Task: estimate the HSE (33% exact exchange) defect and phase energies with PBEsol corrections in mass action result for a solid solution of 47 mol% GaAs in InAs, Zn-doped at a level of 10^19.3 cm⁻³, grown under hydrogen (10^−1 bar, 600 °C, anion share 0.85) and thermally annealed at 400 °C.
Answer: log10 of the solid solubility limit in atoms/cm³ 19.01 and thermodynamic supersaturation 0.103 eV

Task: estimate the HSE (33% exact exchange) defect energies in mass action result for a GaAs–AlAs alloy (40% AlAs) with Be and Te doping concentrations of 10^19.75 and 10^19.45 cm⁻³, respectively, grown at 900 °C with anion share 0.7.
Answer: log10 of the solid solubility limit in atoms/cm³ 19.85 and thermodynamic supersaturation -0.0748 eV

Task: estimate the DFT code (r²SCAN) result for CuGaSe2, doped with 10^18.5 cm⁻³ Zn, grown at 600 °C with anion share 0.7 and copper share 0.6.
Answer: log10 of the solid solubility limit in atoms/cm³ 20.96

Task: estimate the HSE06 defect energies in mass action result for gallium-doped 4H-SiC with a doping concentration of 10^20.23 cm⁻³, grown at 2200 °C and anion share 1.
Answer: log10 of the solid solubility limit in atoms/cm³ 19.59 and thermodynamic supersaturation 0.544 eV

Task: estimate the VASP (PBEsol with hybrid band edges) result for CuInSe2 (dopant: Cd, doping density: 10^18/cm³, growth: 600 °C at anion share 1 and Cu share 0.8) (remark: a lower limit).
Answer: log10 of the solid solubility limit in atoms/cm³ 21.50